{"compound": "Y2PdGa", "space_group": "Amm2", "method": "r2SCAN", "interband ε2 (0.5 eV)": 58, "interband ε2 (0.75 eV)": 52, "interband ε2 (1 eV)": 43, "interband ε2 (1.25 eV)": 28, "interband ε2 (1.5 eV)": 19, "interband ε2 (2 eV)": 16}
{"compound": "YSc2MgZn4", "space_group": "R-3m", "method": "r2SCAN", "interband ε2 (0.5 eV)": 83, "interband ε2 (0.75 eV)": 32, "interband ε2 (1 eV)": 21, "interband ε2 (1.25 eV)": 21, "interband ε2 (1.5 eV)": 17, "interband ε2 (2 eV)": 18}
{"compound": "La3Ag2Zn3", "space_group": "Cmcm", "method": "r2SCAN", "interband ε2 (0.5 eV)": 103, "interband ε2 (0.75 eV)": 70, "interband ε2 (1 eV)": 49, "interband ε2 (1.25 eV)": 30, "interband ε2 (1.5 eV)": 22, "interband ε2 (2 eV)": 14}
{"compound": "Sc3RuAu2", "space_group": "P4/mmm", "method": "r2SCAN", "interband ε2 (3 eV)": 9.6, "interband ε2 (5 eV)": 8.8}
{"compound": "ScRhIrGa", "space_group": "Pmmm", "method": "r2SCAN", "interband ε2 (3 eV)": 14, "interband ε2 (5 eV)": 15}
{"compound": "TiVCr", "space_group": "Imma", "method": "r2SCAN", "interband ε2 (0.5 eV)": 67, "interband ε2 (0.75 eV)": 59, "interband ε2 (1 eV)": 46, "interband ε2 (1.25 eV)": 35, "interband ε2 (1.5 eV)": 40, "interband ε2 (2 eV)": 40}
{"compound": "Mg2RuSi", "space_group": "P63/mmc", "method": "r2SCAN", "interband ε2 (3 eV)": 8.9, "interband ε2 (5 eV)": 8.3}
{"compound": "Mg2Au3", "space_group": "I4/mmm", "method": "r2SCAN", "interband ε2 (0.5 eV)": 62, "interband ε2 (0.75 eV)": 53, "interband ε2 (1 eV)": 40, "interband ε2 (1.25 eV)": 30, "interband ε2 (1.5 eV)": 22, "interband ε2 (2 eV)": 11}
{"compound": "Y2PdPt5", "space_group": "Pbam", "method": "r2SCAN", "interband ε2 (3 eV)": 17, "interband ε2 (5 eV)": 11}
{"compound": "LaRhSi2", "space_group": "P21/m", "method": "r2SCAN", "interband ε2 (0.5 eV)": 46, "interband ε2 (0.75 eV)": 32, "interband ε2 (1 eV)": 26, "interband ε2 (1.25 eV)": 21, "interband ε2 (1.5 eV)": 19, "interband ε2 (2 eV)": 16}
{"compound": "Dy6FeSb2", "space_group": "P-62m", "method": "r2SCAN+rVV10", "interband ε2 (0.5 eV)": 46, "interband ε2 (0.75 eV)": 36, "interband ε2 (1 eV)": 31, "interband ε2 (1.25 eV)": 26, "interband ε2 (1.5 eV)": 19, "interband ε2 (2 eV)": 12}
{"compound": "BaRhPdSb2", "space_group": "P4/nmm", "method": "r2SCAN", "interband ε2 (0.5 eV)": 32, "interband ε2 (0.75 eV)": 31, "interband ε2 (1 eV)": 26, "interband ε2 (1.25 eV)": 22, "interband ε2 (1.5 eV)": 15, "interband ε2 (2 eV)": 9.5}
{"compound": "Ti2V2Ga3", "space_group": "Cmmm", "method": "r2SCAN", "interband ε2 (3 eV)": 15, "interband ε2 (5 eV)": 12}
{"compound": "SrNi2Pt3", "space_group": "P6/mmm", "method": "r2SCAN", "interband ε2 (0.5 eV)": 91, "interband ε2 (0.75 eV)": 61, "interband ε2 (1 eV)": 47, "interband ε2 (1.25 eV)": 40, "interband ε2 (1.5 eV)": 31, "interband ε2 (2 eV)": 25}
{"compound": "La2PdIn", "space_group": "P4/mmm", "method": "r2SCAN", "interband ε2 (3 eV)": 10, "interband ε2 (5 eV)": 8.2}
{"compound": "Y2RhIr3", "space_group": "R-3m", "method": "r2SCAN", "interband ε2 (3 eV)": 16, "interband ε2 (5 eV)": 6.5}
{"compound": "La3In2Al4", "space_group": "C2/m", "method": "r2SCAN", "interband ε2 (0.5 eV)": 13, "interband ε2 (0.75 eV)": 11, "interband ε2 (1 eV)": 16, "interband ε2 (1.25 eV)": 22, "interband ε2 (1.5 eV)": 22, "interband ε2 (2 eV)": 16}
{"compound": "Ba2Pt6SnAs", "space_group": "C2/m", "method": "r2SCAN", "interband ε2 (0.5 eV)": 42, "interband ε2 (0.75 eV)": 31, "interband ε2 (1 eV)": 28, "interband ε2 (1.25 eV)": 23, "interband ε2 (1.5 eV)": 22, "interband ε2 (2 eV)": 20}
{"compound": "Ti3VGa2", "space_group": "P-3m1", "method": "r2SCAN", "interband ε2 (0.5 eV)": 20, "interband ε2 (0.75 eV)": 29, "interband ε2 (1 eV)": 26, "interband ε2 (1.25 eV)": 29, "interband ε2 (1.5 eV)": 28, "interband ε2 (2 eV)": 25}
{"compound": "ScMg2Ga", "space_group": "P4/mmm", "method": "r2SCAN", "interband ε2 (0.5 eV)": 54, "interband ε2 (0.75 eV)": 27, "interband ε2 (1 eV)": 20, "interband ε2 (1.25 eV)": 17, "interband ε2 (1.5 eV)": 17, "interband ε2 (2 eV)": 18}
{"compound": "Th2Zn17-type Pr2Fe17", "method": "r2SCAN", "interband ε2 (3 eV)": 17, "interband ε2 (5 eV)": 5.9}
{"compound": "Sr2Pd6SiSb", "space_group": "C2/m", "method": "r2SCAN", "interband ε2 (3 eV)": 9.6, "interband ε2 (5 eV)": 4.3}
{"compound": "InSb2Te", "space_group": "P4/mmm", "method": "r2SCAN+rVV10", "interband ε2 (0.5 eV)": 60, "interband ε2 (0.75 eV)": 19, "interband ε2 (1 eV)": 13, "interband ε2 (1.25 eV)": 16, "interband ε2 (1.5 eV)": 22, "interband ε2 (2 eV)": 21}
{"compound": "Pt2Ag5Au4", "space_group": "P2/m", "method": "r2SCAN", "interband ε2 (3 eV)": 8.3, "interband ε2 (5 eV)": 4.8}
{"compound": "Ti2Au2In", "space_group": "P4/mbm", "method": "r2SCAN", "interband ε2 (0.5 eV)": 53, "interband ε2 (0.75 eV)": 47, "interband ε2 (1 eV)": 44, "interband ε2 (1.25 eV)": 36, "interband ε2 (1.5 eV)": 31, "interband ε2 (2 eV)": 25}
{"compound": "RhPt2Zn", "space_group": "Cmmm", "method": "r2SCAN", "interband ε2 (0.5 eV)": 99, "interband ε2 (0.75 eV)": 52, "interband ε2 (1 eV)": 44, "interband ε2 (1.25 eV)": 36, "interband ε2 (1.5 eV)": 30, "interband ε2 (2 eV)": 19}
{"compound": "LaMnSi2", "space_group": "Cmcm", "method": "r2SCAN", "interband ε2 (3 eV)": 13, "interband ε2 (5 eV)": 9.5}
{"compound": "Sr2Ta2O5N", "space_group": "P4/mmm", "method": "r2SCAN", "interband ε2 (0.5 eV)": 0.95, "interband ε2 (0.75 eV)": 0.20, "interband ε2 (1 eV)": 0.05, "interband ε2 (1.25 eV)": 0.02, "interband ε2 (1.5 eV)": 0.01, "interband ε2 (2 eV)": 0.13}
{"compound": "Y4ScTe5", "space_group": "I4/mmm", "method": "r2SCAN+rVV10", "interband ε2 (3 eV)": 4.0, "interband ε2 (5 eV)": 9.3}
{"compound": "Sr2Ni2Ga3", "space_group": "C2/m", "method": "r2SCAN", "interband ε2 (0.5 eV)": 58, "interband ε2 (0.75 eV)": 31, "interband ε2 (1 eV)": 22, "interband ε2 (1.25 eV)": 19, "interband ε2 (1.5 eV)": 16, "interband ε2 (2 eV)": 15}
{"compound": "SrCu2Ga2Al", "space_group": "Cmcm", "method": "r2SCAN", "interband ε2 (3 eV)": 17, "interband ε2 (5 eV)": 5.6}
{"compound": "YRhGe", "space_group": "P-62m", "method": "r2SCAN", "interband ε2 (3 eV)": 14, "interband ε2 (5 eV)": 8.2}